Calculated properties

Formula	Space group	Method	Threshold energy for direct absorption of 1 per micrometer [eV]	Calculated onset energy in excess of the band gap E_g [eV]	Threshold energy for direct absorption of 10 per micrometer [eV]	α_direct at λ = 589 nm [per μm]	Maximum theoretical PV efficiency for a 0.5-micrometer-thick absorber (direct absorption only) [%]
orthorhombic BaGdLiS3	Cmcm, No. 63	r2SCAN shifted to the HSE06 gap	3.26	0.48	3.92	0.00	2.5